First-principles data

Calculations on a neutral Te vacancy (V_Te) (site 1 of 2) in Sc6Te3SeS2 [C2/m] (36-atom cell, from the pure elements) with DFT (r2SCAN) yield a formation energy of 3.51 eV. Calculations on a neutral In vacancy (V_In) (site 2 of 2) in In2Ga2S3Se [R3m] (32-atom cell, from the pure elements) with rVV10 yield a formation energy of 2.62 eV.